First-principles data

Crystal	Space group	Case	Theory	Remark	Result	experiment
AuCeGe	#186	-	r2SCAN	-	computed electronic band gap 0.00 eV	-
Au	#225	+1.5% biaxial (111) strain at constant perpendicular cell length	AM05	-	near-Fermi-level density of states (DOS, window half-width ≈ 0.2 eV) 0.296 states/eV per atom; average vF 13.13 10⁵ m/s	-
Pb5S4Se	#87	-	PET-OMat-S (machine-learned potential)	without LO-TO splitting	top zone-centre optical mode 194 cm⁻¹	-
V2Ti4C3N3	P3m1	-	PBEsol	-	incompressibility 271 GPa	-
PdPt6Fe	#123	-	EAM (force field)	-	softest optical mode frequency at q = 0 (negative if unstable) 76.84 cm⁻¹	-
HfCe2O6	#164	uniaxially strained by -2% along [0001]	LAK	-	mean atomic volume 12.7 Å3/atom	-
Sc2PSe	Pmmn	+0.75% biaxial strain in the (001) plane	r2SCAN	-	longest P–neighbour distance in the first coordination sphere 2.705 angstrom; lattice strain perpendicular to the (001) planes -0.464 %	-
Y2S3	#70	ε_biax = -1% in the (001) plane	HSE06	-	computed electronic band gap 2.65 eV	unstrained Y2S3 (monoclinic, P21/m): band gap = 2.58 eV
GaCr6P	#200	-	r2SCAN+rVV10	-	formation energy -0.05 eV atom⁻¹	-
HfTi3CN3	#123	-	r2SCAN+SOC	doubtful: it includes the strain energy of another functional's geometry	formation energy -1.70 eV atom⁻¹	-
HfMnAu6	C2/m	-	r2SCAN	-	crystal density 16.76 g/cc; mean nearest-neighbour distance 2.879 angstrom; unit-cell edge length a 9.067 angstrom; b 4.172 angstrom; cell parameter along the c axis 8.380 angstrom; lattice parameter β (conventional cell) 117.8 °	-
SnIn2Sr3Ge	#44	-	BEEF-vdW	-	near-Fermi-level density of states (DOS, window half-width ≈ 0.2 eV) 0.302 states/eV per atom	-
AlAg2H5	#123	-	r2SCAN+SOC	-	mean atomic volume 10.8 Å3/atom	-
TlHgRbCl6	#149	-	BLYP	-	conduction-band effective mass 0.75 mₑ	-
Pt3MgLiSi	#160	-	PET-OMAD-S (machine-learned potential)	without LO-TO splitting	top zone-centre optical mode 396 cm⁻¹	-
GeSb2Te4	#119	-	vdW-DF3-opt1	-	formation energy 0.00 eV atom⁻¹	GeSb2Te4 (phase not stated): formation enthalpy = -92 kJ/mol
NOBr	Pnma	-	HSE06+D3(BJ)	-	formation energy 0.08 eV atom⁻¹	-
Pd5Ti3	#123	external pressure of 20 GPa	r2SCAN	-	near-Fermi-level density of states (DOS, window half-width ≈ 0.2 eV) 0.578 states/eV per atom	-
GaAlAgLiS4	#82	-	PBEsol	-	formation energy -0.91 eV atom⁻¹	-
Hf4AuGeC2	P-6m2	+3% biaxial strain in the (0001) plane	PET-OMat-S (machine-learned potential)	-	strain energy Es 22.87 meV/atom; ⟨σ∥⟩ (tension positive) 7.263 GPa	-
Zn2PtGe	#194	ε_biax = -3% in the (0001) plane	PBEsol	-	computed electronic band gap 0.00 eV	-
RuMn	#221	-	MGGAC	-	magnetic moment per atom 1.59 μB/atom	-
Mo3V	#225	external pressure of 5 GPa	PBEsol	-	near-Fermi-level density of states (DOS, window half-width ≈ 0.2 eV) 0.526 states/eV per atom; average vF 6.510 10⁵ m/s	-
Sr2CN2H2	#164	-	PBEsol	-	c13 34.59 GPa; c33 101.0 GPa; c44 7.31 GPa; Poisson's ratio (Voigt–Reuss–Hill average) 0.360; polycrystalline P-wave velocity 4.768 km s⁻¹; shear sound speed (polycrystalline) 2.232 km s⁻¹	-